Computed values

With r²SCAN, we obtain for Zn₃CuSe₄ in P-43m a bulk modulus of 67 GPa.
With HSE06, we obtain for C₄H₇BrINTe₂ in Cc (pressurized to 9 GPa) a volume of 12 Å³/atom.
With r2SCAN+SOC, we obtain for IrPd₃ in Pm-3m a density of states within about 0.2 eV of the Fermi level of 1.219 states/eV per atom.
Calculations on Ba2Cu2BiSb in P-4m2 with PBEsol (remark: without LO-TO splitting) yield a top optical phonon of 128 cm-1.